First-principles data

Within rev-vdW-DF2//r²SCAN+rVV10, the reaction HF(g) → HF(surface, split or whole) on F/NH-terminated β-Si3N4(0001) (6.0 F/nm², 6.0 NH/nm²) after adsorption of 4.0 HF/nm² (A = 1.50 nm² per surface cell) (remark: not checked against measurements; a rebuilt layer, which a real surface needn't reach) is found to have a mean reaction energy (from 2.7 per nm² up to this coverage) of -0.91 eV.